Computed values

TASK run on an As vacancy near the interface of Al2O3 on In-terminated InAs(001), 5.1 Å into the InAs from interface 1, the upper cation-terminated (001) face of InAs against Al2O3, at a site bonded to 4 In (remark: one site in one model; one charge is only metastable; the same calculation in HSE06 missed its lab check) finished: transition level above valence band of InAs (-1/-2) = 1.17 eV
TASK run on an As vacancy near the interface of HfO2 on In-terminated InAs(001), 5.0 Å into the InAs from interface 1, the upper cation-terminated (001) face of InAs against HfO2, at a site bonded to 4 In (remark: one site in one model; one charge is only metastable; the same calculation in HSE06 missed its lab check) finished: transition level above valence band of InAs (+3/+1) = -0.17 eV, transition level above valence band of InAs (+2/+1) = -0.48 eV, transition level above valence band of InAs (+1/0) = 0.59 eV, transition level above valence band of InAs (-1/-2) = 1.20 eV